Calculated properties

formula & space group & case & method & result \\
\hline
ZnHfN2 & I-42d, No. 122 & electron transport & HSE06+SOC & highest power factor over relaxation time (with a coefficient of at least 100 microvolt per K, 600 K) 9.3 ×10¹⁰ W/(m K² s); highest power factor over relaxation time (with a coefficient of at least 100 microvolt per K, 900 K) 21 ×10¹⁰ W/(m K² s) \\
BaAg2GeSe4 & I222, No. 23 & holes in the valence band & HSE06+SOC & highest power factor over relaxation time (300 K) 2.6 ×10¹⁰ W/(m K² s); highest power factor over relaxation time (600 K) 7.1 ×10¹⁰ W/(m K² s); highest power factor over relaxation time (900 K) 13 ×10¹⁰ W/(m K² s) \\